DFT results

P42/nmc-phase HfO2 whose cation sites are 6.25% Er and whose O sites are 1.56% vacant, the vacancies compensating the dopant (clamped to the polar phase's (001) plane at 0% biaxial strain, in its own lowest orientation, one quasi-random Hf30Er2O63 cell) was studied in DFT (PBEsol) (remark: the same calculation in r2SCAN+rVV10 missed its lab check; the tetragonal cell is distorted, and is tetragonal only on average), where its energy relative to the polar o-phase (Pca2_1) film equals 44.5 meV per formula unit.
antipolar orthorhombic Pbca Hf0.5Zr0.5O2 with a lanthanum cation fraction of 12.5% and a compensating oxygen-vacancy concentration of 3.12% of O sites (clamped to the polar phase's (001) plane at 0% biaxial strain, in its own lowest orientation, one quasi-random Hf14Zr14La4O62 cell) was studied in r2SCAN+rVV10 (remark: not checked against measurements), where its energy relative to the polar o-phase (Pca2_1) film equals 1.5 meV per formula unit.
antipolar orthorhombic Pbca ZrO2 with a gallium cation fraction of 6.25% and a compensating oxygen-vacancy concentration of 1.56% of O sites (clamped to the polar phase's (111) plane at +1% biaxial strain, in its own lowest orientation, one quasi-random Zr30Ga2O63 cell) was studied in DFT (r2SCAN) (remark: not checked against measurements), where its energy relative to the polar o-phase (Pca2_1) film equals 11.6 meV per formula unit.
antipolar orthorhombic Pbca HfO2 with an yttrium cation fraction of 12.5% and a compensating oxygen-vacancy concentration of 3.12% of O sites (clamped to the polar phase's (111) plane at 0% biaxial strain, in its own lowest orientation, one quasi-random Hf28Y4O62 cell) was studied in DFT (r2SCAN) (remark: not checked against measurements), where its energy relative to the polar o-phase (Pca2_1) film equals -4.6 meV per formula unit.
indium-doped HfO2, monoclinic P21/c polymorph, 6.25% cation-site substitution, 1.56% of O sites vacant as compensation (clamped to the polar phase's (111) plane at +2% biaxial strain, in its own lowest orientation, one quasi-random Hf30In2O63 cell) was studied in r2SCAN+rVV10 (remark: not checked against measurements), where its energy relative to the polar o-phase (Pca2_1) film equals -11.6 meV per formula unit.
monoclinic (P21/c) Hf0.5Zr0.5O2 with Ba on 3.12% of the cation sites and compensating vacancies on 1.56% of the O sites (clamped to the polar phase's (001) plane at -1% biaxial strain, in its own lowest orientation, one quasi-random Zr16Hf15BaO63 cell) was studied in HSE06 on r2SCAN+rVV10 geometries (remark: not checked against measurements), where its energy relative to the polar o-phase (Pca2_1) film equals -37.0 meV per formula unit.
antipolar orthorhombic (Pbca) HfO2 with N on 3.12% of the anion sites and compensating vacancies on 1.56% of the O sites (clamped to the polar phase's (001) plane at -2% biaxial strain, in its own lowest orientation, Hf32O61N2 cell) was studied in r2SCAN+rVV10 (remark: not checked against measurements), where its energy relative to the polar o-phase (Pca2_1) film equals -49.5 meV per formula unit.
antipolar orthorhombic Pbca Hf0.5Zr0.5O2 with a strontium cation fraction of 3.12% and a compensating oxygen-vacancy concentration of 1.56% of O sites (clamped to the polar phase's (001) plane at 0% biaxial strain, in its own lowest orientation, one quasi-random Zr16Hf15SrO63 cell) was studied in DFT-LDA (remark: not checked against measurements), where its energy relative to the polar o-phase (Pca2_1) film equals -13.4 meV per formula unit.
P42/nmc-phase Hf0.5Zr0.5O2 whose cation sites are 6.25% Lu and whose O sites are 1.56% vacant, the vacancies compensating the dopant (clamped to the polar phase's (111) plane at +2% biaxial strain, in its own lowest orientation, one quasi-random Hf15Zr15Lu2O63 cell) was studied in r2SCAN+rVV10 (remark: this method missed its lab check; the tetragonal cell is distorted, and is tetragonal only on average), where its energy relative to the polar o-phase (Pca2_1) film equals 10.3 meV per formula unit.
P21/c Hf0.5Zr0.5O2 (clamped to the polar phase's (011) plane at +3% biaxial strain, in its own lowest orientation, one quasi-random Hf16Zr16O64 cell) was studied in DFT (PBEsol) (remark: not checked against measurements), where its energy relative to the polar o-phase (Pca2_1) film equals -26.4 meV per formula unit.
polar orthorhombic (Pca21) Hf0.5Zr0.5O2 with Be on 3.12% of the cation sites and compensating vacancies on 1.56% of the O sites (clamped to the polar phase's (001) plane at 0% biaxial strain, in its own lowest orientation, one quasi-random Zr16Hf15BeO63 cell) was studied in DFT (PBEsol) (remark: not checked against measurements), where its energy relative to the polar o-phase (Pca2_1) film equals 0.0 meV per formula unit.
Within DFT (PBEsol), antipolar orthorhombic Pbca Hf0.5Zr0.5O2 with a strontium cation fraction of 6.25% and a compensating oxygen-vacancy concentration of 3.12% of O sites (clamped to the polar phase's (001) plane at 0% biaxial strain, in its own lowest orientation, one quasi-random Hf15Zr15Sr2O62 cell) (remark: not checked against measurements) is found to have an energy relative to the polar o-phase (Pca2_1) film of -17.8 meV per formula unit.